First-principles data

CHGNet 0.3.0 (machine-learned potential) predicts that AuCu3-type YSn3 (space group No. 221) (under uniaxial strain of -3.6% in the [111] direction) has a strain energy of -1.680 meV per atom and a uniaxial stress (tension positive) of 0.489 GPa.